compound	space group	case	theory	remark	result
rock-salt CdS	-	substitutional W on the Cd site, 1 in every 16 substituted	r²SCAN	-	unit-cell edge length a 5.449 Å; average nearest-neighbor distance at the 6-coordinate dopant site 2.529 Å; ΔV/V (per-atom volumes) -0.224 %
Sc₂Ni₅Cu₅	Pmmm, No. 47	-	r²SCAN	-	unit-cell edge length a 3.941 Å; b 4.796 Å; length of lattice vector c 8.255 Å
Sc₂PBi	P6₃/mmc, No. 194	-	r²SCAN	-	unit-cell edge length a 3.925 Å; length of lattice vector c 13.57 Å; ρ 6.052 g/cc; nearest-neighbor distance averaged over all atoms 2.758 Å; smallest interatomic separation 2.678 Å
HfTaN	P4/nmm, No. 129	-	r²SCAN	-	unit-cell edge length a 3.303 Å; length of lattice vector c 7.738 Å; ρ 14.69 g/cc; nearest-neighbor distance averaged over all atoms 2.164 Å; smallest interatomic separation 2.153 Å
Sr₂Pd₂Ag	P4/mbm, No. 127	substitutional Pt on the Pd site, 1 in every 12 substituted	r²SCAN	-	unit-cell edge length a 7.620 Å; length of lattice vector c 4.248 Å; average nearest-neighbor distance at the 9-coordinate dopant site 3.032 Å; ΔV/V (per-atom volumes) -0.114 %
Sc₃Ni₄Ge₂Si₂	Immm, No. 71	-	r²SCAN	-	unit-cell edge length a 3.831 Å; b 6.484 Å; length of lattice vector c 12.78 Å
HfSnS₂Te₂	Cm, No. 8	substitutional As on the Te site (site 3 of 3), 1 in every 12 substituted	r²SCAN	-	unit-cell edge length a 13.85 Å; b 7.455 Å; length of lattice vector c 8.013 Å; average nearest-neighbor distance at the 3-coordinate dopant site 2.718 Å; ΔV/V (per-atom volumes) -0.085 %
MoSi2-type Au2Al	I4/mmm	Sn substituting for Al, 1 in 16	r²SCAN	-	unit-cell edge length a 3.371 Å; length of lattice vector c 8.762 Å; average nearest-neighbor distance at the 14-coordinate dopant site 3.035 Å; ΔV/V (per-atom volumes) 1.318 %
Ta₂Nb₂Ir₅	Immm, No. 71	-	r²SCAN	doubtful: the cells may differ in a second way, such as a distortion that only some of them made, so their differences needn't come from the stated change	unit-cell edge length a 3.923 Å; b 8.359 Å; length of lattice vector c 8.688 Å
B-Ta₂O₅	-	substitutional Ga on the Ta site, Ga doping level: 25%	HSE	-	unit-cell edge length a 12.68 Å; b 4.950 Å; length of lattice vector c 5.529 Å; average nearest-neighbor distance at the 6-coordinate dopant site 1.981 Å; ΔV/V (per-atom volumes) 0.727 %
MgO	Fm-3m	Sr substituting for Mg, 1 in 27	r²SCAN	-	unit-cell edge length a 4.245 Å; average nearest-neighbor distance at the 6-coordinate dopant site 2.299 Å; ΔV/V (per-atom volumes) 3.608 %
Rh2BiTe3	P-3	P substituting for Te, 1 in 18	r²SCAN	-	unit-cell edge length a 7.829 Å; length of lattice vector c 5.671 Å; average nearest-neighbor distance at the 3-coordinate dopant site 2.243 Å; ΔV/V (per-atom volumes) 0.344 %
PtAg2Cu3	Pmmm	-	r²SCAN	-	unit-cell edge length a 2.756 Å; b 3.729 Å; length of lattice vector c 8.256 Å
Li₂PtH₆	Fm3̄m, No. 225	substitutional Ga on the Pt site, 1 in every 8 substituted	r²SCAN	-	unit-cell edge length a 6.677 Å; average nearest-neighbor distance at the 6-coordinate dopant site 1.706 Å; ΔV/V (per-atom volumes) -0.638 %
Hf₃Pd₄	R3̄, No. 148	substitutional Mn on the Hf site, 1 in every 12 substituted	GGA-PBEsol	-	unit-cell edge length a 12.27 Å; length of lattice vector c 5.500 Å; average nearest-neighbor distance at the 10-coordinate dopant site 2.797 Å; ΔV/V (per-atom volumes) -1.447 %
Rh₃Pt₄Pd	C2/m, No. 12	substitutional Ag on the Rh site (next to 8 Pt and 4 Rh), 1 in every 12 substituted	r²SCAN	-	unit-cell edge length a 5.492 Å; b 5.486 Å; length of lattice vector c 8.289 Å; average nearest-neighbor distance at the 12-coordinate dopant site 2.770 Å; ΔV/V (per-atom volumes) 0.619 %